First-principles data

At the HSE06 (relaxed in HSE06) level, one F atom replacing one O atom in amorphous In-Ga-Zn oxide (In:Ga:Zn atomic ratio 1:1:2) (remark: a learned potential made the glass; not checked against measurements; some of its traps are shallow in r2SCAN, and may ionise in a larger cell) shows a spread (1σ) of the +1/-1 defect transition level over sites of 0.28 eV.

According to DD-PBE0, interstitial H in amorphous In-Mg oxide (In:Mg = 5:1) (remark: a learned potential made the glass; not checked against measurements; some of its traps are shallow in r2SCAN, and may ionise in a larger cell) has a spread (1σ) of the +1/-1 defect transition level over sites of 0.21 eV and a standard deviation of the (+1/-1) charge transition level over sites, after any downhill hop in each charge state of 0.22 eV.

At the HISS level, H_i in a-In-Sn-Zn-O (In:Sn:Zn = 1:1:1) (remark: a learned potential made the glass; not checked against measurements) shows a site-to-site spread (1σ) in the (+1/-1) defect level with only the hydride included in charge state -1 of 0.29 eV.

According to HISS, a single H substituting for one O in amorphous In–Zn oxide of composition In:Zn = 5:1 (remark: a learned potential made the glass; not checked against measurements; some of its traps are shallow in r2SCAN, and may ionise in a larger cell; leaves out sites that trap nothing; at some sites another trap is over 1 eV lower) has a spread (1σ) of the +1/-1 defect transition level over sites of 0.30 eV.

According to HSE06, an O vacancy holding one H in amorphous In-W oxide (In:W = 14:1) (remark: a learned potential made the glass; not checked against measurements; the RPA puts such levels lower in energy; single trapped electrons weren't searched, and may be lower in hybrids; some of its traps are shallow in r2SCAN, and may ionise in a larger cell; leaves out sites that trap nothing; at some sites another trap is over 1 eV lower) has a spread (1σ) of the +1/-1 defect transition level over sites of 0.31 eV and a standard deviation of the (+1/-1) charge transition level over sites, after any downhill hop in each charge state of 0.23 eV.

At the DD-PBE0 level, an O vacancy in amorphous Ga-Zn oxide (Ga:Zn = 1:2) (remark: a learned potential made the glass; not checked against measurements) shows a spread (1σ) of the +2/0 defect transition level over sites of 0.29 eV.

According to DD-PBE0, interstitial H in amorphous In-Nb oxide (In:Nb = 5:1) (remark: a learned potential made the glass; not checked against measurements; single trapped electrons weren't searched, and may be lower in hybrids; some of its traps are shallow in r2SCAN, and may ionise in a larger cell) has a spread (1σ) of the +1/-1 defect transition level over sites of 0.24 eV and a standard deviation of the (+1/-1) charge transition level over sites, after any downhill hop in each charge state of 0.22 eV.

According to DD-PBE0, H_i in a-SnO$_2$ (remark: a learned potential made the glass; not checked against measurements; some of its traps are shallow in r2SCAN, and may ionise in a larger cell) has a spread (1σ) of the +1/-1 defect transition level over sites of 0.25 eV and a standard deviation of the (+1/-1) charge transition level over sites, after any downhill hop in each charge state of 0.28 eV.

At the HISS level, substitutional N on the O site in amorphous In-Zn-O (In:Zn = 1:2) (remark: a learned potential made the glass; not checked against measurements, and a related check on crystals missed; a single hole may be bound too weakly) shows a spread (1σ) of the +1/0 defect transition level over sites of 0.50 eV and a site-to-site standard deviation of the charge transition level ε(+1/0) relative to the VBM of 0.50 eV.

According to HISS, an O vacancy in amorphous In2O3 (in cells of 150 atoms) (remark: a learned potential made the glass; not checked against measurements; only 11 of 24 sites gave a value; leaves out sites that trap nothing; some of its traps are shallow in r2SCAN, and may ionise in a larger cell) has a σ of the (+2/0) transition level over sites, same site for both charge states of 0.29 eV.

According to HISS, interstitial O in non-crystalline In-Zn oxide of metal ratio In:Zn = 1:3 (remark: a learned potential made the glass; not checked against measurements, and a related check on crystals missed) has a spread (1σ) of the 0/-2 defect transition level over sites of 0.14 eV and a site-to-site standard deviation of the charge transition level ε(0/-2) relative to the VBM of 0.16 eV.

According to DD-PBE0, interstitial H in non-crystalline In-Sb oxide of metal ratio In:Sb = 5:1 (remark: a learned potential made the glass; not checked against measurements) has a site-to-site spread (1σ) in the (+1/-1) defect level with only the hydride included in charge state -1 of 0.10 eV.